PBEsol on HSE06 geometries predicts that Ta substituting for Hf in o-HfO2 in Pca21, No. 29 (charge 0, spin 1/2, about C1 symmetry, nucleus: Hf with 7 O at 2.04 to 2.25 Å, 3.52 Å from the atom with the most spin) (remark: hardly checked against measurements for such a metal; the electron may be partly the host's own; the isotropic part lacks core polarization) has an isotropic hyperfine coupling constant of ¹⁷⁷Hf of 10.9 MHz and a dipolar ¹⁷⁷Hf hyperfine coupling constant T (A∥ = a_iso + 2T) of -0.32 MHz.

r2SCAN on HSE06 geometries gives C on O's site next to N on O's site in HfZrO4 in Pc (polar orthorhombic phase, Hf and Zr in alternate (001) planes, charge 0, spin 1/2, on the O site with 2 Hf and 2 Zr at a mean 2.19 Å and the O site with 2 Hf and 2 Zr at a mean 2.19 Å, about C1 symmetry, nucleus: Hf with 6 O at 2.07 to 2.22 Å and 1 C at 2.38 Å, 2.38 Å from the atom with the most spin) (remark: the isotropic part lacks core polarization) an isotropic hyperfine coupling constant of ¹⁷⁷Hf of 58.4 MHz and a dipolar ¹⁷⁷Hf hyperfine coupling constant T (A∥ = a_iso + 2T) of 4.78 MHz.

PBEsol on HSE06 geometries gives a defect pair of Ti substituting for Hf and B substituting for Si in HfSiO4 in I41/amd, No. 141 (charge 0, spin 1/2, about Cs symmetry, nucleus: Hf with 8 O at 2.09 to 2.31 Å, 2.31 Å from the atom with the most spin) (remark: hardly checked against measurements for such a metal; a lower, rearranged state exists; the isotropic part lacks core polarization) an isotropic hyperfine coupling constant of ¹⁷⁷Hf of -13.0 MHz and a dipolar ¹⁷⁷Hf hyperfine coupling constant T (A∥ = a_iso + 2T) of -0.49 MHz.